Ho3Cu4Si4 [Immm] by r2SCAN meta-GGA => permittivity at 633 nm (ε1) 6.1, permittivity at 633 nm (ε2) 20
Ca-Ag-Al compound CaAg10Al2 [Fmmm] by r2SCAN meta-GGA => permittivity at 633 nm (ε1) -19, permittivity at 633 nm (ε2) 12
Pu2BrCl4 [R-3m] by r2SCAN+U => permittivity at 633 nm (ε1) 4.0, permittivity at 633 nm (ε2) 0.32
Sr-Mg-Al compound SrMgAl [C2/m] by r2SCAN meta-GGA => permittivity at 633 nm (ε1) -7.6, permittivity at 633 nm (ε2) 19
strontium copper silicide (SrCu3Si) [P4/nmm] by r2SCAN meta-GGA => permittivity at 633 nm (ε1) -6.5, permittivity at 633 nm (ε2) 16
Ba4SI4 [C2/m] by r2SCAN+rVV10 => permittivity at 633 nm (ε1) 1.0, permittivity at 633 nm (ε2) 1.0
Mg-Cu-Ag compound Mg4Cu3Ag [P4/mmm] by r2SCAN meta-GGA => permittivity at 633 nm (ε1) -18, permittivity at 633 nm (ε2) 23
gold gallium antimonide (Au8GaSb2) [C2/m] by r2SCAN meta-GGA => permittivity at 633 nm (ε1) -15, permittivity at 633 nm (ε2) 21